Calculated properties

According to rev-vdW-DF2, the reaction H2O* + I* → HI* + OH* on Mo(110) (remark: not checked against measurements) has a reaction energy (each species adsorbed separately) of 1.01 eV. At the rev-vdW-DF2//r2SCAN+rVV10 level, the reaction SiCl3* → SiCl2* + Cl* (decomposition of an adsorbed fragment; the group's Cl moves to a surface Si atom that is two bonds from its site, and its Si atom bonds to a surface Ge atom that is two bonds from its site) at the two atoms of one dimer (Si-SiCl3 and Si-Cl) on otherwise bare Si<sub>0.5</sub>Ge<sub>0.5</sub>(001)-2×1 surface, biaxially strained by −2.0% to match the in-plane lattice of Si (2.36 nm² supercell) (remark: not checked against measurements; a state with two lone dangling bonds may have a lower, spin-polarized form; one random arrangement of the alloy; the reference surface relaxed to a lower form) shows a reaction energy of 0.23 eV. According to RPBE//r2SCAN+rVV10, the etch step *AlCl2 + *Cl → AlCl3(g) (the Al is an adatom, and takes Cl from the terrace) on RuAl(110) with 1.0 Cl per nm² on its terrace (1.00 nm² cell) (remark: not checked against measurements; its electronic state is in doubt; r2SCAN+rVV10's magnetism here may be an artefact) has a reaction energy (to the separated products) of 1.23 eV, a reaction energy (to the adsorbed products, before desorption) of 0.08 eV and a desorption energy of the gaseous product of 1.15 eV. According to r2SCAN+rVV10//rev-vdW-DF2, scission of CH<sub>2</sub>C(CH<sub>2</sub>)NC(CH<sub>3</sub>)NC(CH<sub>2</sub>)CH<sub>2</sub>* into CH<sub>2</sub>C(CH)NC(CH<sub>3</sub>)NC(CH<sub>2</sub>)CH<sub>2</sub>* and H* on the (100) face of the δ phase of Ni<sub>2</sub>Si terminated by Ni (axes b < a < c) (remark: not checked against measurements) has a reaction energy (each species adsorbed separately) of 0.54 eV. At the optB88-vdW//r2SCAN+rVV10 level, the reaction MoCl5 → MoCl4* + Cl* on bare WC(0001), ending in W (surface cell area 0.88 nm²) (remark: not checked against measurements) shows a reaction energy (from the separated reactants to the adsorbed products, with the surface annealed) of -6.32 eV. According to r2SCAN+rVV10, the reaction [S]* + Mo(C6H6)2 → [S]Mo(C6H6)* + C6H6 at a full inhibitor layer of butanethiol (bound by BuSH → C4H9* + S* + ½ H2; 2.7 per nm²) on pristine W(110) (surface cell area 1.48 nm²) (remark: not checked against measurements; a structure isn't fully relaxed) has a reaction energy (from the separated reactants to the separated products) of 1.27 eV. According to optB88-vdW//r2SCAN+rVV10, the reaction HfI4 → HfI4* (between the inhibitors) at a full inhibitor layer of 3-hexyne (bound by hexyne → C6H9* + ½ H2; 3.2 per nm²), less one molecule per cell, on pristine Ru(0001) (surface cell area 1.57 nm²) (remark: not checked against measurements; the inhibitors move aside, over an unknown barrier) has a reaction energy (from the separated reactants to the adsorbed products) of -2.57 eV. At the RPBE//rev-vdW-DF2 level, the reaction Ta(NH)F3* → Ta(HF)NF2* on N-terminated ε-TaN(10-11) (remark: this method puts whole depositions too far uphill) shows a reaction energy (each species adsorbed separately) of 1.76 eV.